## Th at the Σ9 (221)[1-10] symmetric tilt grain boundary in fcc Ir, one solute atom per 0.89 nm²
r²SCAN results
remark: not checked against measurements
surface segregation energy from a substitutional site in bulk Ir, solute left at its as-cleaved site (negative if bound): -4.40 eV

## interfacial Al in the Ir(111)/N-TiN(111) coincidence interface (N-terminated TiN), one solute atom per 1.02 nm², matched at 16:13 surface cells, rotated by 13.9°, TiN strained by 0.8% and 0.8%
r²SCAN results
remark: not checked against measurements; an idealized interface, with no sites tried inside the TiN
fracture-surface segregation energy of a solute from a substitutional site in bulk Ir to the TiN fracture surface, negative if bound: -0.18 eV